## clean Mo(110) surface, reaction Hf(NMe2)4 → C8H23HfN4* + H* (by C-H scission; Hf(NMe2)4 = tetrakis(dimethylamido)hafnium) at a full inhibitor layer of ethanol (bound by EtOH → C2H5O* + ½ H2; 5.9 per nm²), lateral cell area: 1.54 nm²
optB88-vdW//r²SCAN+rVV10 results
remark: not checked against measurements
ΔE, separated reactants → adsorbed products: 0.24 eV

## the reaction CH2CHCCHCHCHC* + O* → CHCHCCHCHCHC* + OH* on Rh(111)
rev-vdW-DF2 results
remark: not checked against measurements
reaction energy E_rxn, non-interacting separate adsorbates: 0.16 eV

## surface reaction BH2OC(CH3)(CHC(CH3)(O))_ads → acac_ads + BH2_ads on Ru(10-11), acac: acetylacetonate
RPBE//rev-vdW-DF2 results
remark: not checked against measurements
reaction energy E_rxn, non-interacting separate adsorbates: -0.24 eV

## the reaction AlH(Cp)* → AlH* + (Cp)* on Al/Co-terminated CoAl(110)
optB88-vdW//rev-vdW-DF2 results
remark: this method puts whole depositions too far uphill
reaction energy E_rxn, non-interacting separate adsorbates: 0.14 eV

## bond scission of adsorbed SiCl4 that gives SiCl3* and Cl* on iridium (111)
r²SCAN+rVV10//rev-vdW-DF2 results
remark: not checked against measurements
reaction energy E_rxn, non-interacting separate adsorbates: -1.77 eV

## amorphous SiO2 with 4.1 OH per nm², carrying the product of Ru(chd)(CO)3 → Ru(chd)(CO)2* + CO, reaction Ru(chd)(CO)2* + H2 → Ru(chd)(CO)2(H2) (which leaves the surface), 1.45 nm² cell
r²SCAN+rVV10 results
remark: not checked against measurements; one patch of a glass that a learned potential made; the precursor's own reaction is doubtful; the slab has a lower form
ΔE, separated reactants → adsorbed products: -0.41 eV
reaction energy from the separated reactants to the separated products: 0.29 eV
byproduct desorption energy, E_des: 0.70 eV

## clean W(110) surface, reaction Hf(NO3)4 → HfN4O12* (with its ring open) at a full inhibitor layer of aniline (bound by aniline → C6H6N* + ½ H2; 2.0 per nm²), less one molecule per cell,, lateral cell area: 1.48 nm²
r²SCAN+rVV10 results
remark: not checked against measurements; other bonds change too
ΔE, separated reactants → adsorbed products: -19.00 eV

## Si(100)-(2×1), with one H on each dimer atom, reaction HfI4 → HfI3* + I* (opening one of the surface's Si-Si bonds), 1.18 nm² cell
optB88-vdW//r²SCAN+rVV10 results
remark: not checked against measurements
ΔE, separated reactants → adsorbed products: 1.53 eV

## reaction Ru(acac)(CO)* → Ru(CO)* + acac* on Ru/Si-terminated CsCl-type RuSi(110), acac: acetylacetonate
rev-vdW-DF2 results
remark: this method puts whole depositions too far uphill
reaction energy E_rxn, non-interacting separate adsorbates: 0.95 eV

## bare monoclinic HfO2(-111), ligand transfer O* + PCl3 → O-PCl2* + Cl*, which hands Cl to a top Hf atom (originally bonded to 6 O), 1.31 nm² cell
r²SCAN+rVV10 results
remark: not checked against measurements; the ligand ends on another atom
reaction energy with the separated reactants as the zero of energy: -2.91 eV
E_rxn at the lowest-energy site found, separated reactants → product: -3.03 eV

## methyl-terminated OSG (SiCOH) with Me/Si ≈ 0.67 (Si27C18O45H54 cell), reaction Si-O + H2O → Si-OH + H-O of one molecule with one Si-O bond, breaking one 1.61 Å bond, chosen for its low saddle-point energy, between an attacked Si with 4 O ligands and a leaving O linking 2 Si at an angle of 133°
r²SCAN on r²SCAN+rVV10 geometries results
remark: the same calculation in r2SCAN+rVV10 missed its lab check on reaction energies; the glass is a bond-switching model
ΔrE relative to the infinitely separated molecule and glass, negative if exoergic: 0.01 eV

## clean Cu(111) surface, reaction Si(nPr)Cl3 → Si(nPr)Cl2* + Cl* (Si(nPr)Cl3 = trichloro(propyl)silane), lateral cell area: 0.88 nm²
r²SCAN+rVV10 results
remark: not checked against measurements
ΔE, separated reactants → adsorbed products: -1.54 eV